Computed values

Ni2Al3 (space group P-3m1), Ru migration by the vacancy mechanism, on Ni's site, paired with a vacancy of Ni / r2SCAN / Bader charge of Ru (in the lowest state) -4.12 e / magnetic moment of Ru (in the lowest state) 0 μB / relaxation volume (in the lowest state) 4.4 Å³ / shortest Ru-Al distance (in the lowest state) 2.43 Å / shortest Ru-Ni distance (in the lowest state) 2.77 Å